First-principles data

amorphous ternary oxide containing gallium and zinc in a mole ratio of 5 to 1, Ga atom (bonded to 4 O; 3.77 Å from the defect) at interstitial H (charge +1; as a hydroxyl; nearest metals Ga at 2.4 Å, Ga at 2.5 Å, Ga at 2.7 Å, Ga at 3.1 Å and Ga at 3.4 Å)
functional: r2SCAN
remark: not checked against measurements; a learned potential made the glass; includes a lasting rearrangement of the glass; without the cell's charged background, about 0.2 eV higher per unit of positive charge; with the core hole its sign may differ
initial-state Ga 1s core-level shift (CLS) from the mean Ga binding energy in the defect-free film: -0.10 eV
initial-state Ga 1s core-level shift (CLS) from the same atom's binding energy in the pristine structure: -0.07 eV